DFT results

At the r²SCAN+rVV10 with independent particles and r²SCAN+rVV10's gap, where absorption reaches 1 per μm level, rhombohedral Sn2SeS3 (R-3m, No. 166) shows a photon energy at which absorption reaches 1 per μm of 1.93 eV. At the r2SCAN meta-GGA level, SbNTeO7 (C2) shows a density of 4.31 g/cm³, an energy above competing phases of 70 meV/atom and a cohesive energy of 3.79 eV/atom. At the HSE06 hybrid DFT level, trigonal indium zirconium chloride In2ZrCl6 (P-31m, No. 162) shows a calculated band gap of 3.0 eV. At the r²SCAN+rVV10 level, monoclinic KSbP2S6 (P21, No. 4) shows a density of 2.88 g/cm³ and a cohesive energy of 3.51 eV/atom. At the r2SCAN meta-GGA level, Li3InP2 (I-42d) shows a density of 3.03 g/cm³. According to DFT (PBE), trigonal Y3H4Cl2 (P-3m1, No. 164) has a net magnetic moment of 0.0 μB per atom. At the r2SCAN meta-GGA level, orthorhombic AgGaSiSe4 (P2221, No. 17) shows a volume of 26 Å³ per atom. According to r2SCAN meta-GGA, tetragonal BaIr2BP (P4/nmm, No. 129) has a volume of 19 Å³ per atom.